First-principles data

r2SCAN+rVV10 predicts that a gain peak (mostly the symmetric B-H stretch of BH2 bonded to Ge and Si) in the infrared difference spectrum (after less before, reacting groups only, field normal to the surface, 20 cm-1 line width) of the step BH3(g) + H* → BH2* + H2(g) (at a surface Ge atom next to Si) on hydrogen-terminated Si(001) 2×1 surface (simulation cell of 2.4 nm²) (remark: the product may have lower forms) has an ω_harm of 2542 cm-1.